Simulation summary

- single In adatom at a close-packed step on the Pt(100) surface: DFT-PBEsol energy at the step's foot relative to the terrace -0.226 eV
- zinc blende BN, H at an interstitial site complexed with Si replacing B (H_i–Si_B), charge 0, C3v symmetry, local vibrational mode: the highest of 2, mainly a stretch of Si-H: RPBE at r2SCAN's lattice harmonic wavenumber 2632 cm-1
- O vacancy near the interface of orthorhombic Hf0.5Zr0.5O2(100) on amorphous Al2O3, depth 5.9 Å into o-Hf0.5Zr0.5O2 measured from interface 1, 1 Hf + 2 Zr coordination: HISS (remark: one site in one model; the same calculation in HSE06 missed its lab check) transition level above valence band of orthorhombic Hf0.5Zr0.5O2 (0/-2) 5.81 eV
- clean amorphous InGaZnO4 surface, one impact of a neutral 5 eV Cl atom, normally incident, aim offset 0.1 Å from the highest In atom, line passing O (at the top) at 1.69 Å and In (1.2 Å below the top) at 0.10 Å, slab 0 K, depth origin at the host's highest atom, increasing downward, negative above: r2SCAN molecular dynamics (remark: one trajectory, not a mean; a learned potential made the glass) depth of the projectile (at 91.3 fs) -1.57 Å, depth of the projectile (at 130.3 fs) -2.19 Å, depth of the projectile (at 171.7 fs) -2.68 Å
- bare (110) surface of rutile GeO2, etch step SF4(g) → F (on 1 Ge) + SF3 (on 1 O) (SF4 breaking its S-F bond), 1.07 nm² slab model: r2SCAN+rVV10 (remark: not checked against measurements; no saddle was found; sensitive to the slab's thickness) activation barrier (from the start of the path) 0.00 eV
- protonolysis reaction W(CH3)6(g) + HBr(g) → W(CH3)5Br(g) + CH4(g): ωB97X-D3(BJ) activation entropy at 298 K and 1 bar (from separated reactants, singlet path) -167.7 J/(mol K), zero-point contribution to the activation enthalpy (from separated reactants, singlet path) 9.9 kJ/mol
- GaAs, Te replacing As complexed with Si replacing As (TeAs–SiAs), net charge 0 e: DFT-r2SCAN (remark: such values missed their lab check; one k-point can split like atoms by about 0.3 eV) initial-state As 3d binding-energy shift from the perfect crystal (mean over 2 atoms 4.5 Å from the defect's centre) -0.08 eV, initial-state As 3d binding-energy shift from the perfect crystal (mean over 4 atoms 5.3 Å from the defect's centre) -0.10 eV, initial-state As 3d binding-energy shift from the perfect crystal (one atom 6.0 Å from the defect's centre) -0.12 eV
- a-Ga2O3, Ga atom (bonded to 5 O; to 4 O without the defect; 3.90 Å from the defect) at interstitial H (charge -1; as H on metal; nearest metals Ga at 1.6 Å, Ga at 1.8 Å, Ga at 3.3 Å, Ga at 3.3 Å and Ga at 3.4 Å): DFT-r2SCAN (remark: not checked against measurements; a learned potential made the glass; usually not the lowest form at this charge; without the cell's charged background, about 0.2 eV higher per unit of positive charge; with the core hole its sign may differ) initial-state Ga 1s binding-energy shift (relative to its element's mean in the defect-free film) -0.27 eV, initial-state Ga 1s binding-energy shift (relative to the same atom without the defect) -0.32 eV
- the reactant complex of the gas-phase abstraction Nb((CH3)3CN)(N(CH3)2)3 + CH3 → Nb(CH3C(CH2)(CH3)N)(N(CH3)2)3 + CH4, doublet: PBE0-D3(BJ)//ωB97X-D3(BJ) (remark: not checked against measurements) enthalpy at 298 K relative to the separated reactants -5.5 kJ/mol
- GaP, Ga-on-P antisite (GaP), charge 0, spin 1, about C3v symmetry, nucleus: Ga with 4 Ga at 2.35 to 2.50 Å, part of the defect and with the most spin: PBEsol on HSE06 geometries (remark: the ground state is unsure) net spin on the atom (in its Voronoi cell) 0.457 electrons
- elimination of one N(CH3)2 ligand from surface-bound Mo((CH3)3CN)2(N(CH3)2)2, leaving Mo((CH3)3CN)2(N(CH3)2)* and N(CH3)2* on Mo(110) with a 24.0 B/nm² precoverage, lateral cell area: 1.75 nm²: harmonic transition-state theory on r2SCAN+rVV10//rev-vdW-DF2 (remark: the same calculation in rev-vdW-DF2 missed its lab check on clean surfaces' barriers; the search may have missed a lower arrangement of the layer; may be too fast, as any rise to the separated fragments isn't counted) log10 of the forward rate constant in s⁻¹ (200 °C) 9.6, log10 of the forward rate constant in s⁻¹ (300 °C) 10.3, log10 of the forward rate constant in s⁻¹ (400 °C) 10.7
- bare monoclinic ZrO2(-111), F atom (bonded to C, and to Zr of the surface; one of 2 alike) of intact adsorbed octafluorocyclobutane, coverage 0.75 per nm²: PBEsol ΔSCF on r2SCAN+rVV10 geometries (remark: its lab check passed, but had no case like this) core-level F 1s binding energy (from the vacuum level of the adsorbate-free surface, calibrated to one measured line) 694.01 eV
- a Si vacancy near the interface of pseudomorphic Si0.75Ge0.25 on Si(001), 3.4 Å into the Si0.75Ge0.25 from interface 1: TASK (remark: one site in one model; shallow levels aren't counted; a nearby site is lower; a lower state of another sort isn't counted) stable charge with the Fermi level at the VBM of Si0.75Ge0.25 0.00 e, stable charge with the Fermi level at the CBM of Si0.75Ge0.25 -2 e
- Al3Hf (space group I4/mmm), isolated 2.88 nm thick (001) slab, D0_22, 13-layer slab with Al termination on both sides: DFT-r2SCAN density of states at the Fermi level 0.319 states/(eV atom)
- a-In–Ga–Zn–O with cation ratio In:Ga:Zn = 3:2:1, O atom (bonded to 3 In and 1 Ga; 2.56 Å from the defect) at an O vacancy with one H 2.3 Å away (charge -1; as H on metal; the missing O was bonded to 2 In and 2 Ga; the metals nearest to the vacant site are In at 1.8 Å, Ga at 2.2 Å, In at 2.4 Å, Ga at 2.4 Å and In at 2.8 Å): LAK on r2SCAN geometries (remark: such values missed their lab check; a learned potential made the glass; metals trap two of the electrons, and in HSE06 such forms are almost never as stable as charge +1) quadrupole coupling C_Q of ¹⁷O 1.81 MHz
- Cl_i in a-In-Ga-O (In:Ga = 1:5), where at charge -1 it settles as chloride, Cl forming a 2.52 Å bond to In and a 2.66 Å bond to Ga, Fermi level at the bottom of the conduction band, ½Cl2 as the reference state: DD-PBE0 (remark: a learned potential made the glass; not checked against measurements; one site in one model; includes a lasting rearrangement of the glass) formation energy (charge -1) -1.67 eV